[PBEsol+DMFT] trigonal PtZrVS₆ [P3m1]: largest long-lived d-shell local moment in the paramagnetic state = 1.112 μ_B, largest instantaneous d-electron local moment = 1.984 μ_B, quasi-particle mass in units of the bare band mass = 1.996
[PBEsol+DMFT] hexagonal SnPdBa [P6₃/mmc], on the lattice of BaCuSn: largest long-lived d-shell local moment in the paramagnetic state = 0.013 μ_B, largest instantaneous d-electron local moment = 0.585 μ_B, quasi-particle mass in units of the bare band mass = 1.004
[PBEsol+DMFT] tetragonal TiYGe [P4/nmm], on the lattice of YZrGe: largest long-lived d-shell local moment in the paramagnetic state = 0.398 μ_B, largest instantaneous d-electron local moment = 1.683 μ_B, quasi-particle mass in units of the bare band mass = 1.298
[PBEsol+DMFT] PdNiO2 [R-3m], -1% biaxial strain in the (0001) plane: largest long-lived d-shell local moment in the paramagnetic state = 1.033 μ_B, largest instantaneous d-electron local moment = 1.516 μ_B, quasi-particle mass in units of the bare band mass = 2.939
[PBEsol+DMFT] trigonal ReNb₂ZrS₈ [P3m1], +0.8% biaxial strain in the (0001) plane: largest long-lived d-shell local moment in the paramagnetic state = 0.286 μ_B, largest instantaneous d-electron local moment = 1.700 μ_B, quasi-particle mass in units of the bare band mass = 1.164
[PBEsol+DMFT] rhombohedral ZnRh₃CaSr [R3m]: largest long-lived d-shell local moment in the paramagnetic state = 0.115 μ_B, largest instantaneous d-electron local moment = 1.079 μ_B, quasi-particle mass in units of the bare band mass = 1.212
[PBEsol+DMFT] monoclinic VNbZrN₃ [Cm]: largest long-lived d-shell local moment in the paramagnetic state = 0.343 μ_B, largest instantaneous d-electron local moment = 1.715 μ_B, quasi-particle mass in units of the bare band mass = 1.277
[PBEsol+DMFT] monoclinic TiZrTe₄ [P2/m], -2% uniaxial strain along [001]: largest long-lived d-shell local moment in the paramagnetic state = 0.111 μ_B, largest instantaneous d-electron local moment = 1.541 μ_B, quasi-particle mass in units of the bare band mass = 1.096
[PBEsol+DMFT] tetragonal Pd₂CaPAs [I4mm]: largest long-lived d-shell local moment in the paramagnetic state = 0.021 μ_B, largest instantaneous d-electron local moment = 0.707 μ_B, quasi-particle mass in units of the bare band mass = 1.021
[PBEsol+DMFT] cubic InCoMn₂ [F4̄3m], -1.5% biaxial strain in the (111) plane (remark: not the ground state): largest long-lived d-shell local moment in the paramagnetic state = 3.539 μ_B, largest instantaneous d-electron local moment = 3.700 μ_B
[PBEsol+DMFT] güggenite (Cu₂MgO₃): largest long-lived d-shell local moment in the paramagnetic state = 0.851 μ_B, largest instantaneous d-electron local moment = 0.936 μ_B
[PBEsol+DMFT] titanium(IV) oxide(B) [C2/m]: largest long-lived d-shell local moment in the paramagnetic state = 0.026 μ_B, largest instantaneous d-electron local moment = 1.173 μ_B
[PBEsol+DMFT] orthorhombic CrWB₂ [Amm2]: largest long-lived d-shell local moment in the paramagnetic state = 0.314 μ_B, largest instantaneous d-electron local moment = 1.899 μ_B, quasi-particle mass in units of the bare band mass = 1.223
[PBEsol+DMFT] tetragonal CuLaBaO₄ [I4mm]: largest long-lived d-shell local moment in the paramagnetic state = 0.175 μ_B, largest instantaneous d-electron local moment = 0.936 μ_B, quasi-particle mass in units of the bare band mass = 1.378
[PBEsol+DMFT] tetragonal Pd₂VTaSi₄ [P4/mmm]: largest long-lived d-shell local moment in the paramagnetic state = 0.285 μ_B, largest instantaneous d-electron local moment = 1.857 μ_B, quasi-particle mass in units of the bare band mass = 1.106
[PBEsol+DMFT] cubic GaMgNiRu [F4̄3m], on the lattice of RuNiZnGa: largest long-lived d-shell local moment in the paramagnetic state = 0.074 μ_B, largest instantaneous d-electron local moment = 1.347 μ_B, quasi-particle mass in units of the bare band mass = 1.231
[PBEsol+DMFT] Fe3Cu4Ga [P4/mmm], on the lattice of Fe3Co4Ga: largest long-lived d-shell local moment in the paramagnetic state = 2.256 μ_B, largest instantaneous d-electron local moment = 2.564 μ_B
[PBEsol+DMFT] monoclinic MoWTaHf [Pm]: largest long-lived d-shell local moment in the paramagnetic state = 0.048 μ_B, largest instantaneous d-electron local moment = 1.745 μ_B, quasi-particle mass in units of the bare band mass = 1.025
[PBEsol+DMFT] rhombohedral RhKSe₂ [R3̄m]: largest long-lived d-shell local moment in the paramagnetic state = 0.000 μ_B, largest instantaneous d-electron local moment = 1.168 μ_B
[PBEsol+DMFT] hexagonal Ni₂Lu₂Te [P6̄m2]: largest long-lived d-shell local moment in the paramagnetic state = 0.101 μ_B, largest instantaneous d-electron local moment = 1.009 μ_B, quasi-particle mass in units of the bare band mass = 1.241
[PBEsol+DMFT] tetragonal Fe₅SiAs [P4/mmm], -2% biaxial strain in the (001) plane: largest long-lived d-shell local moment in the paramagnetic state = 1.711 μ_B, largest instantaneous d-electron local moment = 2.244 μ_B
[PBEsol+DMFT] orthorhombic NbWC₂ [Amm2], on the lattice of WMoC2: largest long-lived d-shell local moment in the paramagnetic state = 0.107 μ_B, largest instantaneous d-electron local moment = 1.656 μ_B, quasi-particle mass in units of the bare band mass = 1.051
[PBEsol+DMFT] ε-elemental iron, -0.75% biaxial strain in the (11-20) plane: largest long-lived d-shell local moment in the paramagnetic state = 0.329 μ_B, largest instantaneous d-electron local moment = 1.846 μ_B, quasi-particle mass in units of the bare band mass = 1.534
[PBEsol+DMFT] orthorhombic MnMoWNb [Imm2]: largest long-lived d-shell local moment in the paramagnetic state = 0.242 μ_B, largest instantaneous d-electron local moment = 1.959 μ_B, quasi-particle mass in units of the bare band mass = 1.178